[SevenNet-l3i5 (machine-learned potential)] AgNaO (F4̄3m, #216): relative energy vs. the I4/mmm polymorph = 288.3 meV atom⁻¹
[r²SCAN] SnO, nanosheet, uniaxially strained by +1.5% along a shortest lattice vector: ionization potential (IP) = 5.8 eV
[PET-MAD-S 1.6 (machine-learned potential)] 2H-SiC: relative energy vs. the R3m polymorph = 8.06 meV atom⁻¹
[PET-OMat-S (machine-learned potential)] Ru3Al (Immm): formation energy from the elements = -0.1 eV atom⁻¹
[GW (G₀W₀@PBEsol)] TiBaO₂S (Pm, #6), -2.4% strain along [010], no Poisson relaxation: calculated VBM–CBM gap = 3.4 eV
[MACE-MPA-0 (machine-learned potential)] SnTiSr₂O₆ (Fm3̄m, #225), using the Ba₂TiSnO₆ cell parameters: Hill-averaged shear modulus GH = 78.23 GPa, VRH Young's modulus = 192.5 GPa, elastic constant C11 = 218.2 GPa, elastic constant C12 = 69.24 GPa, elastic constant C44 = 80.82 GPa, ν_VRH = 0.230
[PET-OMat-S (machine-learned potential)] PbSn₄Si₃ (Pmm2, #25) (remark: without LO-TO splitting): top zone-centre optical mode = 352 cm⁻¹
[GGA-PBE] SnBaO₂ (Cmc2₁, #36) (remark: doubtful: it includes the strain energy of another functional's geometry): formation energy from the elements = -1.8 eV atom⁻¹
[HSE] CuPt-type In₀.₅Ga₀.₅P: calculated VBM–CBM gap = 1.3 eV; vs observed: band gap = 1.8 eV (CuPt-ordered, 298 K, spontaneously ordered sample, approximate value)
[MACE-MPA-0 (machine-learned potential)] Mg₂AsCl (R3m, #160) (remark: doubtful: it relaxed to a cell whose proportions differ from the given one's by over 8%): formation energy from the elements = -0.9 eV atom⁻¹
[DFT-LDA] ordered MnZr₀.₅Ti₀.₅O₃ (R3, #146): mean atomic volume = 11 Å³/atom
[PET-OMat-S (machine-learned potential)] GaAlNP (Pm, #6), [001], [100] shear strain component = +0.75%: E(ε) − E(0) = 0.160 meV atom⁻¹, shear stress σs = 0.394 GPa